First-principles data

r²SCAN on r²SCAN+rVV10 geometries run on non-crystalline SiC hydrogenated to 42 at.% H (cell formula Si40C44H60), reaction Si-CH3 + HBr → Si-Br + CH4 of one molecule with one Si-CH3 bond, at one 1.89 Å bond picked for a low product, with the attacked Si bonded to 4 C, and the leaving C to 3 H and 1 Si at angles of 104°, 109° and 122° to the bond (remark: not checked against measurements; the glass is a bond-switching model) finished: energy of the unreacted molecule adjacent to the bond vs. the isolated molecule and guest-free glass = 0.04 eV